Simulation summary

Q: What does r2SCANh give for CsNa2BiBr6 (space group R3) (+2.4% biaxial strain in the (0001) plane, other dimensions held)?
A: The calculated band-gap energy is 4.47 eV.

Task: estimate the HSE06 result for TaNbW2C2 (space group Pm).
Answer: calculated band-gap energy 0.00 eV